Formula & Space group & Method & Result \\
\hline
HfPd5Al & P4/mmm & r²SCAN & Im ε$_{inter}$ at ħω = 3 eV 21; Im ε$_{inter}$ at ħω = 5 eV 7.4 \\
TaTiP$_2$ & P$\bar{3}$m1, #164 & r²SCAN & Im ε$_{inter}$ at ħω = 0.5 eV 51; Im ε$_{inter}$ at ħω = 0.75 eV 29; Im ε$_{inter}$ at ħω = 1 eV 28; Im ε$_{inter}$ at ħω = 1.25 eV 27; Im ε$_{inter}$ at ħω = 1.5 eV 25; Im ε$_{inter}$ at ħω = 2 eV 19 \\
Mg5NbIr6 & Immm & r²SCAN & Im ε$_{inter}$ at ħω = 0.5 eV 68; Im ε$_{inter}$ at ħω = 0.75 eV 47; Im ε$_{inter}$ at ħω = 1 eV 22; Im ε$_{inter}$ at ħω = 1.25 eV 16; Im ε$_{inter}$ at ħω = 1.5 eV 18; Im ε$_{inter}$ at ħω = 2 eV 21 \\
In$_2$Au$_3$Ca & P6/mmm, #191 & r²SCAN & Im ε$_{inter}$ at ħω = 3 eV 8.4; Im ε$_{inter}$ at ħω = 5 eV 4.3 \\
RhZr$_3$O & Cmcm, #63 & r²SCAN & Im ε$_{inter}$ at ħω = 0.5 eV 57; Im ε$_{inter}$ at ħω = 0.75 eV 40; Im ε$_{inter}$ at ħω = 1 eV 36; Im ε$_{inter}$ at ħω = 1.25 eV 30; Im ε$_{inter}$ at ħω = 1.5 eV 28; Im ε$_{inter}$ at ħω = 2 eV 19 \\
NbZrSi & I4/mmm, #139 & r²SCAN & Im ε$_{inter}$ at ħω = 3 eV 17; Im ε$_{inter}$ at ħω = 5 eV 9.6 \\
Zn$_4$PtSc$_5$ & P4/mmm, #123 & r²SCAN & Im ε$_{inter}$ at ħω = 3 eV 9.5; Im ε$_{inter}$ at ħω = 5 eV 9.8 \\
CeAg2Ge2 & #139 & r²SCAN & Im ε$_{inter}$ at ħω = 0.5 eV 17; Im ε$_{inter}$ at ħω = 0.75 eV 40; Im ε$_{inter}$ at ħω = 1 eV 39; Im ε$_{inter}$ at ħω = 1.25 eV 27; Im ε$_{inter}$ at ħω = 1.5 eV 20; Im ε$_{inter}$ at ħω = 2 eV 17 \\
AgPt$_6$W & P4/mmm, #123 & r²SCAN & Im ε$_{inter}$ at ħω = 0.5 eV 51; Im ε$_{inter}$ at ħω = 0.75 eV 76; Im ε$_{inter}$ at ħω = 1 eV 62; Im ε$_{inter}$ at ħω = 1.25 eV 53; Im ε$_{inter}$ at ħω = 1.5 eV 45; Im ε$_{inter}$ at ħω = 2 eV 50 \\
La8RuZn2 & C2/m & r²SCAN & Im ε$_{inter}$ at ħω = 3 eV 11; Im ε$_{inter}$ at ħω = 5 eV 4.9 \\
Al$_3$Pt$_4$ScSr$_2$ & P$\bar{4}$m2, #115 & r²SCAN & Im ε$_{inter}$ at ħω = 0.5 eV 78; Im ε$_{inter}$ at ħω = 0.75 eV 49; Im ε$_{inter}$ at ħω = 1 eV 28; Im ε$_{inter}$ at ħω = 1.25 eV 23; Im ε$_{inter}$ at ħω = 1.5 eV 22; Im ε$_{inter}$ at ħω = 2 eV 12 \\
Nb2Pt9Al & P4/mmm & r²SCAN & Im ε$_{inter}$ at ħω = 0.5 eV 35; Im ε$_{inter}$ at ħω = 0.75 eV 32; Im ε$_{inter}$ at ħω = 1 eV 47; Im ε$_{inter}$ at ħω = 1.25 eV 36; Im ε$_{inter}$ at ħω = 1.5 eV 29; Im ε$_{inter}$ at ħω = 2 eV 32 \\
Hf$_8$C$_5$N$_3$ & R$\bar{3}$m, #166 & r²SCAN & Im ε$_{inter}$ at ħω = 0.5 eV 9.9; Im ε$_{inter}$ at ħω = 0.75 eV 3.2; Im ε$_{inter}$ at ħω = 1 eV 2.0; Im ε$_{inter}$ at ħω = 1.25 eV 3.4; Im ε$_{inter}$ at ħω = 1.5 eV 3.4; Im ε$_{inter}$ at ħω = 2 eV 4.0 \\
LaPd12Bi3 & P4/mmm & r²SCAN & Im ε$_{inter}$ at ħω = 0.5 eV 65; Im ε$_{inter}$ at ħω = 0.75 eV 54; Im ε$_{inter}$ at ħω = 1 eV 33; Im ε$_{inter}$ at ħω = 1.25 eV 28; Im ε$_{inter}$ at ħω = 1.5 eV 26; Im ε$_{inter}$ at ħω = 2 eV 30 \\
In$_3$AgMg$_{12}$ & P4/mmm, #123 & r²SCAN & Im ε$_{inter}$ at ħω = 0.5 eV 151; Im ε$_{inter}$ at ħω = 0.75 eV 60; Im ε$_{inter}$ at ħω = 1 eV 51; Im ε$_{inter}$ at ħω = 1.25 eV 51; Im ε$_{inter}$ at ħω = 1.5 eV 33; Im ε$_{inter}$ at ħω = 2 eV 12 \\
Au2HfIn & P4/mmm & r²SCAN & Im ε$_{inter}$ at ħω = 3 eV 16; Im ε$_{inter}$ at ħω = 5 eV 7.3 \\